Crystal	Space group	System	Theory	Remark	Result
Ta₃NbO₆	P-1	-	SevenNet-l3i5+D3(BJ) (machine-learned potential)	-	energy of mixing from Nb2O3 and Ta2O3 in the R-3 structure -24.60 meV/atom
Zn2In3	-	(100) film, about 11 Å thick, with Mg for the outermost In	DFT-PBEsol	doubtful	work function 3.94 eV
Rb2KCu3P2	R-3m	-	PET-OMAD-S (machine-learned potential)	-	bulk modulus 25 GPa
Cs₂CaCl₂I₂	I4/mmm	-	DFT-PBEsol	doubtful	hole mass (harmonic mean over directions) 1.122 m_e
Pt₂PdTeSe₅	Cm	-	HSE06+D3(BJ)	-	formation energy -0.43 eV per atom
Sr₂RuFeO₆	C2/m	neutral iron vacancy defect, 40-atom supercell, elemental reference states	r2SCAN+rVV10	doubtful: it includes the strain energy of another functional's geometry	formation energy 6.01 eV
zinc-blende BP	F-43m	boron-site chromium, on 1 of 27 sublattice sites	r2SCAN+rVV10	-	substitution energy 3.85 eV
InAsO₄	I4₁/amd	(100) slab, d_slab = 10.3 Å	DFT-PBEsol	-	electron affinity 6.10 eV
SnPb4Se5S	C2/m	-	PET-MAD-S 1.6 (machine-learned potential)	-	bulk modulus 34 GPa
MgYHgTl	F-43m	(110) slab, d_slab = 12.7 Å	DFT-PBEsol	-	surface energy 0.79 J/m²
Al₅B₂P₂As₅	R3m	aluminum-site silicon (site 2 of 5), on 1 of 15 sublattice sites	TPSS	-	calculated widest gap near the Fermi level 0.613 eV; calculated gap between filled and empty levels 0.000 eV
Mg₂InN	-	(11-20)-oriented film, film thickness ~8 Å, plane indexed on the ordered lattice, Tl replacing the outermost In atoms	EV93	-	calculated band gap 0.00 eV